CaCr2O8Sr (I-4m2) by SCAN+rVV10 -> electron effective mass 1.41 electron masses
Ta4V6GaSi (P-3m1) by PET-OMat-S (machine-learned potential) -> elastic constant C44 80.21 GPa, Poisson's ratio (Hill average) 0.330, longitudinal speed of sound in a polycrystal 5.155 km/s, transverse speed of sound in a polycrystal 2.599 km/s, elastic Debye temperature 352.0 K
AlRh2W (P4/mmm), (100)-plane biaxial strain: +2% by mTASK -> calculated band gap 0.00 eV
NiPt (P2/m), uniaxial strain ∥ [001]: +3% by MEAM (force field) -> volume 13.2 Å³ per atom